Task: estimate the PBEsol result for Co₃Fe₂Pt₃ (#115).
Answer: average volume per atom 12.6 Å^3/atom

Task: estimate the SevenNet-0 (machine-learned potential) result for BiHf₂KO₆ (#38).
Answer: average volume per atom 14.4 Å^3/atom